DFT results

r2SCAN+rVV10 predicts that the reaction PH2C(CH3)3(g) → PH2* + C(CH3)3* (dissociative adsorption; PH2 goes to the Si rest atom and C(CH3)3 to the Si adatom) at an adatom and the nearest rest atom (bare Si and bare Si) on clean Si(111)-2×2 adatom surface (surface cell area 1.54 nm²) (remark: not checked against measurements; the surface has already gained unpaired spins) has an adsorption energy of the reactant before it reacts (negative values mean binding) of -1.19 eV.
r2SCAN+rVV10 predicts that the reaction N-H* + InEt3 → N-InEt2* + C2H6 (first ligand exchange) on β-Si3N4(0001) with 6.0 NH2 and 6.0 NH per nm² (1.50 nm² cell) (remark: not checked against measurements) has a ΔE_ads of the pre-reaction complex (negative when bound) of -1.26 eV, an overall reaction energy ΔE (isolated reactants → isolated products) of -0.97 eV, an E(separated products) − E(separated reactants) at the best site found of -1.47 eV, a ΔE_rxn from separated reactants to products still adsorbed on the surface of -1.28 eV and an E_des of the gas-phase product of 0.31 eV.
rev-vdW-DF2//r2SCAN+rVV10 predicts that the reaction WF6 → WF5* + F* (dissociative adsorption) on 0.5 ML O/W(110) in the (2×1) phase with O in threefold hollows (surface cell area 1.13 nm²) (remark: not checked against measurements) has an adsorption energy of the reactant before it reacts (negative values mean binding) of -0.34 eV and an E_rxn at the most stable site found (product vs. separated reactants) of -0.72 eV.
HSE06-D3(BJ)//r2SCAN+rVV10 predicts that the ligand transfer O* + SF4 → O-SF3* + F*, which hands F to a top Ni atom (originally bonded to 5 O) on bare NiO(100) (1.38 nm² cell) (remark: not checked against measurements) has a ΔE_ads before reaction (negative if bound) of -0.84 eV and a ΔE_rxn (separated reactants → product) of -0.50 eV.
r2SCAN+rVV10 gives the etch step (*Ge)2(*GeH)GeBr + HCl(g) → (*Ge)2GeBrCl + *GeH2 (HCl breaking the Ge-Ge dimer bond) on Ge(100)-(2×1), with one H on each dimer atom (1.28 nm² cell) (remark: not checked against measurements) a ΔE_ads prior to reaction (< 0 when bound) of -0.26 eV, a ΔE (separated reactants → product) of 0.07 eV and a reaction energy E_rxn of product formation at the best site located, referenced to infinitely separated reactants of -0.37 eV.
HSE06-D3(BJ)//r2SCAN+rVV10 predicts that the etch step (*O)SiF3 + H(g) → *OH + SiF3(g) (H• breaking the last Si-O back bond, from the O side; once the site has reacted with 1 HF) on amorphous SiO2 with a surface F coverage of 4.1 nm⁻² (initial-state d(Si–F) = 1.56, 1.57, 1.57 Å, d(Si–O) = 1.61 Å, broken bond 1.61 Å, 1.45 nm² surface cell) (remark: not checked against measurements; one patch of a glass that a learned potential made; one site of one small amorphous model; the surface is metastable, as it has a lower form) has a ΔE_ads prior to reaction (< 0 when bound) of -0.01 eV and an overall reaction energy (isolated reactants to isolated products) of 0.71 eV.
rev-vdW-DF2//r2SCAN+rVV10 predicts that the reaction WCl5 → WCl4* + Cl* (dissociative adsorption) on bare α-Al2O3(0001) (1.37 nm² surface cell) (remark: not checked against measurements; includes a rearrangement of the surface) has a ΔE_ads of the pre-reaction complex (negative when bound) of -2.97 eV.
RPBE//r2SCAN+rVV10 gives the ligand transfer O* + CF4 → O-CF3* + F*, which hands F to a top Sn atom (originally bonded to 5 O) on adsorbate-free rutile-type SnO2(110) (surface unit cell of 1.29 nm²) (remark: not checked against measurements; sensitive to the slab's thickness) a ΔE_ads before reaction (negative if bound) of 0.23 eV and a ΔE_rxn (separated reactants → product) of -0.90 eV.
RPBE//r2SCAN+rVV10 predicts that the reaction OH* + MeOH → OMe* + H2O (surface group's replacement) on hydroxyl-terminated hexagonal La2O3(0001) with a surface OH density of 10.0 nm⁻² (surface cell area 1.20 nm²) (remark: not checked against measurements) has an adsorption energy of the reactant before it reacts (negative values mean binding) of -0.27 eV, a reaction energy ΔE, separated reactants → separated products of 0.14 eV, a reaction energy to the adsorbed product state, referenced to the separated reactants, before desorption of 0.17 eV and a desorption energy of the gas-phase product of -0.04 eV.
RPBE//r2SCAN+rVV10 gives the reaction O-H* + SiH2(NHtBu)2 → O-SiH2(NHtBu)* + tBuNH2 (first ligand exchange) on hydroxylated m-HfO2(-111) with 2.3 terminal and 2.3 bridging OH per nm² (1.31 nm² surface cell) (remark: not checked against measurements; a more strongly bound state lies off this path; the gas binds more strongly elsewhere, from where a barrier would be higher) a ΔE_ads of the pre-reaction complex (negative when bound) of 0.33 eV.
rev-vdW-DF2//r2SCAN+rVV10 predicts that the reaction O-H* + MoO2Cl2 → O-MoO2Cl* + HCl (first ligand exchange) on hydroxylated m-ZrO2(-111) (2.3 terminal OH, 2.3 bridging OH and 2.3 H2O nm⁻²) (1.33 nm² surface cell) (remark: not checked against measurements; includes a rearrangement of the surface; other bonds change too) has a ΔE_ads of the pre-reaction complex (negative when bound) of -1.89 eV.
r2SCAN+rVV10 predicts that the etch step CH3Cl(g) → CH3 (on 1 Al) + Cl (on 1 Al) (CH3Cl breaking its C-Cl bond) on adsorbate-free Al(111) (surface unit cell of 1.10 nm²) (remark: not checked against measurements) has a ΔE_ads before reaction (negative if bound) of -0.26 eV and a ΔE_rxn (separated reactants → product) of -1.74 eV.
RPBE//r2SCAN+rVV10 predicts that the ligand transfer F* + SiBr4 → Br* + SiFBr3, which hands Br to a top Hf atom (originally bonded to 6 F) on HfF4(100) (surface unit cell of 1.52 nm²) (remark: not checked against measurements) has a ΔE_ads before reaction (negative if bound) of 0.69 eV, a reaction energy to the adsorbed products, referenced to the separated reactants, excluding desorption of 0.69 eV and a reaction energy with the surface in its lowest-energy configuration found, separated reactants to separated products of -0.06 eV.
HSE06-D3(BJ)//r2SCAN+rVV10 predicts that the reaction H(g) + F* → HF(g) (abstraction by a radical) at a surface C atom on otherwise H-passivated diamond(001)-2×1 (C-H at a neighbouring site, 1.01 nm² periodic surface cell) (remark: not checked against measurements) has an adsorption energy of the reactant before it reacts (negative values mean binding) of -0.02 eV, a reaction energy ΔE, separated reactants → separated products of -0.71 eV, a reaction energy to the adsorbed product state, referenced to the separated reactants, before desorption of -1.14 eV and a desorption energy of the gas-phase product of 0.44 eV.
HSE06-D3(BJ)//r2SCAN+rVV10 predicts that the reaction C3H8(g) → CH(CH3)2* + H* (dissociative adsorption; CH(CH3)2 goes to the In atom and H to the N atom) at two bonded surface atoms (bare In and bare N) on InN(11-20) clean surface (surface cell area 1.40 nm²) (remark: not checked against measurements) has an adsorption energy of the reactant before it reacts (negative values mean binding) of -0.57 eV and an E_rxn at the most stable site found (product vs. separated reactants) of -1.19 eV.
RPBE//r2SCAN+rVV10 predicts that the reaction O-H* + AlMe3 → O-AlMe2* + CH4 (first ligand exchange) on Si0.5Ge0.5(100), with OH on each dimer's Si and H on its Ge, on alternate sides of the row (surface cell area 1.22 nm²) (remark: not checked against measurements; one random arrangement of the alloy) has an adsorption energy of the reactant before it reacts (negative values mean binding) of -0.20 eV, a reaction energy ΔE, separated reactants → separated products of -1.48 eV, a reaction energy to the adsorbed product state, referenced to the separated reactants, before desorption of -1.41 eV and a desorption energy of the gas-phase product of -0.07 eV.